1. PbSr<sub>4</sub>O<sub>5</sub> (I4): SevenNet-l3i5 (machine-learned potential) G<sub>Hill</sub> 44.61 GPa, Young's modulus (Voigt–Reuss–Hill average) 111.9 GPa, stiffness matrix element C11 141.6 GPa, stiffness matrix element C12 49.23 GPa, stiffness matrix element C13 41.48 GPa, stiffness matrix element C33 134.8 GPa
2. Cu<sub>3</sub>Ni<sub>2</sub>Mg (P6/mmm): PET-OMat-S (machine-learned potential) G<sub>Hill</sub> 61.15 GPa, Young's modulus (Voigt–Reuss–Hill average) 156.9 GPa, stiffness matrix element C11 197.5 GPa, stiffness matrix element C12 80.91 GPa, stiffness matrix element C13 71.16 GPa, stiffness matrix element C33 245.0 GPa
3. SnZn<sub>2</sub>Se<sub>4</sub> (I-42m): DFT-LDA G<sub>Hill</sub> 23.88 GPa, Young's modulus (Voigt–Reuss–Hill average) 60.08 GPa, stiffness matrix element C11 59.13 GPa, stiffness matrix element C12 28.38 GPa, stiffness matrix element C13 33.25 GPa, stiffness matrix element C33 65.47 GPa
4. Ga<sub>3</sub>Y (Pm-3m): PET-OMAD-S (machine-learned potential) G<sub>Hill</sub> 50.13 GPa, Young's modulus (Voigt–Reuss–Hill average) 123.4 GPa, stiffness matrix element C11 139.7 GPa, stiffness matrix element C12 44.76 GPa, stiffness matrix element C44 52.00 GPa, Poisson's ratio from the Hill-averaged bulk and shear moduli 0.231